crystal  space group  functional  density of states within about 0.2 eV of the Fermi energy [states/eV per atom]
Nb4HfC2N3  R3m  DFT (LDA)  0.392